Simulation summary

LDA on r2SCAN+rVV10 geometries run on a shorted capacitor of wurtzite Al0.67Sc0.33N (0001) between Pt(111) electrodes, 8 cation planes thick, ordered alloy with zigzag chains of the rarer cation, fcc Pt strained to fit the film, abrupt single-domain model, polarized from bottom to top, with one added N atom in the layer of cation plane 5 from the bottom, one per 55 Å², neutral cell (remark: not checked against measurements) finished: formation energy of the added N, relative to N2 at 0 K, uncorrected = 2.51 eV